Formula  Symmetry  Case  Theory  Remark  Result
SeOCl2  P2_1/m  at 1 GPa  BLYP+D3  -  V/N 22.1 Å3/atom
Mo3VSe8  P-6m2  -  HSE06+D3(BJ)  doubtful: it includes the strain energy of another functional's geometry  formation energy -0.76 eV/atom